Computed values

Task: estimate the DFT (PBEsol) result for La2Bi4O8BrCl (space group I4/mmm).
Answer: formation enthalpy -2.1 eV/atom

Task: estimate the r2SCAN meta-GGA result for Ba<sub>4</sub>BiI<sub>5</sub> (space group Immm, #71) (+3.38% shear strain between [010] and [001]).
Answer: hole conductivity effective mass (directional harmonic mean) 0.670 m₀, E<sub>strain</sub> 0.610 meV atom⁻¹ and σ<sub>shear</sub> 0.116 GPa

Task: estimate the r2SCAN meta-GGA result for ZrMoSi (space group Pnma) (-0.75% biaxial strain in the (001) plane).
Answer: lattice constant a 6.937 Å, lattice constant b 3.498 Å, length of lattice vector c 8.257 Å, mass per unit volume 7.136 g/cm^3, average nearest-neighbor distance 2.588 Å and minimum first-shell coordination distance d<sub>min</sub> of Zr 2.731 Å

Task: estimate the r2SCAN meta-GGA result for Ca3YNP2 (space group Immm).
Answer: mean atomic volume 22 Å³ per atom

Task: estimate the WC result for Sc<sub>4</sub>C<sub>3</sub> (space group I-43d, #220) (-1.6% biaxial strain in the (110) plane).
Answer: calculated E<sub>gap</sub> 0.2 eV

Task: estimate the r²SCAN+D3(BJ) result for MoCl<sub>6</sub> (space group P-31m, #162).
Answer: lattice constant a 5.999 Å, length of lattice vector c 5.516 Å, mass per unit volume 2.981 g/cm^3 and average nearest-neighbor distance 2.294 Å

Task: estimate the DFT (PBEsol) result for Ga<sub>6</sub>AlPSb<sub>6</sub> (space group Imm2, #44) (remark: doubtful: the gap is so narrow that the bands may be inverted).
Answer: electron band mass 0.03 m₀

Q: What does GLLB-SC give for CdCN<sub>2</sub> (cadmium carbodiimide) (space group R-3m, #166) (-1.6% biaxial strain in the (0001) plane)?
A: The electron band mass is 0.73 m₀.

Q: What does DFT (PBEsol) give for Cu2Sb-type manganese aluminum germanide (-2.25% biaxial strain in the (001) plane)?
A: The (001) out-of-plane strain is 1.461 %.

Q: What does PET-OMat-S (machine-learned potential) give for CaPb<sub>2</sub>Te<sub>3</sub> (space group Immm, #71)?
A: The bulk modulus is 38 GPa.

Q: What does DFT (PBEsol) give for ScAl<sub>2</sub>CNO (space group R-3m, #166)?
A: The mean atomic volume is 11 Å³ per atom.

Task: estimate the HSE06+D3(BJ) result for NbW3Se7Te (space group P3m1).
Answer: mean atomic volume 20 Å³ per atom

Q: What does MACE-MPA-0 (machine-learned potential) give for MnCo<sub>3</sub>Ga<sub>2</sub> (space group P-3m1, #164)?
A: The elastic stiffness c44 is 77.38 GPa, the Poisson's ratio (Voigt–Reuss–Hill average) is 0.281, the isotropic aggregate V<sub>P</sub> is 5.813 km/s, the transverse sound velocity v<sub>t</sub> of the polycrystalline aggregate is 3.210 km/s and the Debye temperature from elastic constants is 466.1 K.

Task: estimate the r²SCAN+D3(BJ) result for C<sub>4</sub>H<sub>10</sub>S (space group P1, #1).
Answer: electron band mass 1.01 m₀

Task: estimate the WC result for Y2HfTiZn12 (space group P-6m2).
Answer: near-Fermi-level density of states (DOS, window half-width ≈ 0.4 eV) 0.476 states/eV per atom

Q: What does DFT (PBEsol) give for YZnGa (space group Imm2, #44) (-3% uniaxial strain along [001], other dimensions held)?
A: The near-Fermi-level density of states (DOS, window half-width ≈ 0.2 eV) is 0.627 states/eV per atom, the E<sub>strain</sub> is 8.778 meV atom⁻¹ and the uniaxial normal stress (compression negative) is -4.611 GPa.